CCe3Ga [Pm-3m] | r2SCAN | heat of formation -0.4 eV/atom
In3O7V [Cmcm] | r2SCAN+U | heat of formation -2.0 eV/atom
Fe2O6W [Pbcn] | r2SCAN | heat of formation -1.9 eV/atom
O11P2W2 [Pnma] | r2SCAN | heat of formation -2.3 eV/atom
CuGe2As3 [Cc] | r2SCAN+rVV10 | heat of formation -0.1 eV/atom
Ni3Zn [Pm-3m] | r2SCAN | heat of formation -0.1 eV/atom
As8Ge16MgP24Zn15 [P1] | r2SCANh | heat of formation -0.3 eV/atom
Al3IrSc3Si2 [P-62m] | r2SCAN | heat of formation -0.9 eV/atom
Ag2HgSSe3Sn [Cm] | HSE06+D3 | heat of formation -0.3 eV/atom
fluorite-type F2Sr, ISPIN = 1 | r2SCAN | heat of formation -4.3 eV/atom; vs experiment: F2Sr (Fm-3m): formation enthalpy = -1216.3 kJ/mol, or -4.202 eV/atom (298 K)
BSTa2 [P6_3/mmc] | PBEsol | heat of formation -0.9 eV/atom
AlRe2 [I4/mmm] | PBEsol | heat of formation -0.2 eV/atom
MgNi2Sn2 [Cmcm] | r2SCAN | heat of formation 0.0 eV/atom
PbSnTe6Tl8 [I4/m] | r2SCAN+rVV10 | heat of formation -0.4 eV/atom
Ge3LaRh [I4mm] | r2SCAN | heat of formation -0.8 eV/atom
CuGeLa3Se7 [P6_3] | HSEsol | heat of formation -1.6 eV/atom
BeCu4Ho [P-6m2] | r2SCAN | heat of formation -0.2 eV/atom
Cu2LiSb2Y [P-3m1] | r2SCAN+rVV10 | heat of formation -0.6 eV/atom
GaSbSn [P-3m1] | r2SCAN+rVV10 | heat of formation -0.1 eV/atom
Ag4In4PbTe16Zn7 [I-4] | HSEsol | heat of formation -0.4 eV/atom
YMg4Pd [Pmma] | MS2 | heat of formation -0.3 eV/atom
HfO2 [Pca21] | r2SCAN | heat of formation -3.8 eV/atom; vs experiment: HfO2 (monoclinic, P21/c): formation enthalpy = -1144.7 kJ/mol (298 K)
Bi11In20AlSe48 [F222] | HSEsol | heat of formation -0.5 eV/atom
O48Rh16SbW7 [Fmmm], ISPIN = 1 | r2SCAN | heat of formation -1.5 eV/atom